First-principles data

r2SCAN+rVV10 gives a free-standing (111) film of 5 cation layers cut from monoclinic (P21/c) HfO2 (at +1.5% biaxial strain, bare) (remark: not checked against measurements) an in-plane normal stress of the equally strained bulk along the 7.37 Å lattice vector (positive in tension) of 6.01 GPa, a normal stress in the film plane at 90° to the 7.37 Å cell edge for bulk material under identical strain (compression negative) of 4.15 GPa, a magnitude of the in-plane shearing stress parallel to the cell's 7.37 Å side in a bulk crystal under identical strain of 0.72 GPa, a surface stress σ_s parallel to the 7.37 Å side of the cell (+ tensile, − compressive) of 4.51 N/m, a diagonal component of the surface stress tensor perpendicular to the 7.37 Å lattice vector (tension taken as positive) of 2.32 N/m and a magnitude of the surface stress f_xy (x along the 7.37 Å cell edge) of 1.13 N/m.